{"formula": "zinc-blende GaAs", "sg": "F-43m", "case": "B_Ga-As_Ga associate, charge +1, spin 1/2, about Cs symmetry, nucleus: As with 1 B at 2.14 Å and 3 Ga at 2.49 Å, 3.43 Å from the atom with the most spin", "xc": "DD-PBE0 on HSE06 geometries", "remark": "the isotropic part lacks core polarization", "isotropic part of the ⁷⁵As hyperfine interaction [MHz]": 85.6, "axial hyperfine interaction parameter b for ⁷⁵As (where A∥ = a + 2b) [MHz]": 5.33}